Formula  Symmetry  Case  Functional  Result
SnSSe  -  free-standing 2D crystal, uniaxially strained in-plane by +0.75%, normal to a shortest lattice vector  DFT-PBE  mean distance to the nearest neighbour 2.653 Å; height between the outermost atoms 3.064 Å; shortest distance from S to its first shell of neighbours 2.622 Å; longest distance from S to its first shell of neighbours 2.636 Å; transverse strain in the plane -0.180 %
HfZr3N4  R-3m  -2.25% uniaxial strain along [0001], other dimensions held  DFT-PBEsol  mean distance to the nearest neighbour 2.243 Å; shortest distance from Hf to its first shell of neighbours 2.224 Å; longest distance from Hf to its first shell of neighbours 2.224 Å
Ta₂CSi  Pmm2  at the lattice parameters of Hf₂CSi  DFT-PBE  mean distance to the nearest neighbour 2.445 Å; mean distance from the Ta site to its first shell of neighbours 2.318 Å
SnGe₃Si₂N₈  Imm2  +2% (001) biaxial strain, out-of-plane dimension fixed  DFT-PBEsol  mean distance to the nearest neighbour 1.941 Å; shortest distance from Si to its first shell of neighbours 1.883 Å; longest distance from Si to its first shell of neighbours 2.003 Å